Computed values

Task: estimate the B3LYP-D4/C-PCM result for the cleavage of the Si–N bond of the silicon nitride cluster model Si(NHSiH3)(NH2)2-NH2 by H3PO4 in aqueous solution (3 further explicit waters, etchant at 1 mol/L, associative path) (remark: this method missed its lab check; ωB97M-V's Si-N barriers are far below those from measured etch rates).
Answer: Gibbs free energy rise ΔG (25 °C, between the two barrier-defining points of ωB97M-V) 38.0 kJ/mol

Task: estimate the B3LYP-D4/C-PCM result for Sn-O bond breaking by HF(aq) in SnO2 modeled as a Sn(OH)2F-OSn(OH)3 cluster (3 further explicit waters, etchant at 1 mol/L, a path on which the metal first binds the new group) (remark: this method missed its lab check; rough, as its top isn't a saddle; the metal has fewer neighbors than in many solids, so may react far more easily than its film; the metal may hold too few waters; ωB97M-V's barriers on metals are below measured ones; forms with a further bridge, which can be much lower, were left out).
Answer: Gibbs free energy rise ΔG (25 °C, between the two barrier-defining points of ωB97M-V) 56.9 kJ/mol